formula; system; functional; remark; result
an O vacancy in amorphous Ga-Zn oxide (Ga:Zn = 5:1); 174-atom sample no. 1, Fermi level at the conduction band minimum, against ½O2; HISS; "a learned potential made the glass; not checked against measurements"; E_f at the most stable site (q = 0) 3.17 eV
bare Ru(0001); "pentakis(dimethylamido)tantalum adsorbed on a full inhibitor layer of aniline (bound by aniline → C6H6N* + ½ H2; 1.9 per nm²), less one molecule per cell,, 1.57 nm² cell"; transition-state theory on r2SCAN+rVV10; "not checked against measurements; with estimated vibrations"; "Arrhenius E_des for intact molecular desorption at 250 °C 1.27 eV; log10 of the prefactor of molecular desorption in s⁻¹ at 250 °C 19.6; log10 k_des (k_des in s⁻¹) for desorption of the intact molecule at 150 °C 4.4; log10 k_des (k_des in s⁻¹) for desorption of the intact molecule at 250 °C 7.4; log10 k_des (k_des in s⁻¹) for desorption of the intact molecule at 350 °C 9.3"
polar o-phase (Pca21) HfO2 containing uncompensated O vacancies at a site concentration of 1.56%; (111) film at 0% biaxial strain, Hf32O63 cell, uniform polarization reversal through the tetragonal structure; r²SCAN; not checked against measurements; "switching barrier Eb 82.1 meV per formula unit; ΔE between final and initial polarization states, E_final − E_initial, with dopants kept on their original sites 0.0 meV per formula unit; ½ΔP on switching, c-axis component 52.7 μC/cm2"
silanol-terminated α-cristobalite SiO2(101) (4.9 single silanols/nm²) with 4.9 OH/nm² replaced by Cl; 1.63 nm² cell; r2SCAN+rVV10; from a provisional projection; "mean ICOHP of the intact Si–O back bonds before modification, for surface Si bonded to 1 Cl of the added atoms -8.98 eV; mean ICOHP of the intact Si–O back bonds after modification, for surface Si bonded to 1 added Cl -8.83 eV"
Si-terminated IrSi(011) with one Si atom in the surface plane replaced by Mo; axes b < a < c; RPBE on rescaled rev-vdW-DF2 geometries; the same calculation in rev-vdW-DF2 missed its lab check on pure metals; substitution energy of Mo for Si relative to bulk Mo and bulk Si 2.58 eV
gaseous SeOF3; name: trifluorooxoselenium; ωB97M-V//ωB97X-D3(BJ); -; "E(cation, optimized) − E(cation, neutral geometry) -2.03 eV; energy of the relaxed anion relative to the anion at the neutral geometry -1.05 eV"
borazine adsorbed on bare Cu(111); coverage 1.14 per nm², intact; vdW-DF2; the same calculation in r2SCAN+rVV10 missed its lab check; adsorbate binding energy Eb (more negative = stronger binding) -0.44 eV
Si-terminated C11b-WSi2(101) surface, atomically flat and clean; cut with its top layer 0.98 Å above the next (Si) layer, primitive surface cell; r²SCAN; -; outermost interlayer spacing change (+ expansion, − contraction) 16.2 %